Fe2 S1 Te1, 2D sheet, +2.4% in-plane uniaxial strain perpendicular to the shortest lattice vector by BLYP → density of states within about 0.2 eV of the Fermi level 0.684 states/eV per atom
InAlO3 in R-3c by MACE-MPA-0+D3(BJ) (machine-learned potential) → energy of formation -2.45 eV per atom